The reaction MoO2Cl2 → MoO2Cl* + Cl* at a full inhibitor layer of bis(dimethylamino)dimethylsilane (bound by SiMe2(NMe2)2 + H* → SiC4H12N* + C2H7N; 1.7 per nm²), less one molecule per cell, on a-HfO2 (6.7 OH/nm²) (supercell area of 1.19 nm²) was studied in r2SCAN+rVV10 (remark: not checked against measurements; in the adsorbed product the ligand only bridges to the surface; one patch of a glass that a learned potential made), where its reaction energy (from the separated reactants to the adsorbed products) equals -1.64 eV.